Calculations on C on B's site next to O on N's site in BN (space group F-43m) (charge +1, spin 1/2, about C3v symmetry) with DD-PBE0 on HSE06 geometries yield a net spin on all the B atoms of 0.15 electrons, a net spin on all the C atoms of 0.68 electrons, a net spin on all the N atoms of 0.09 electrons and a net spin on all the O atoms of 0.08 electrons.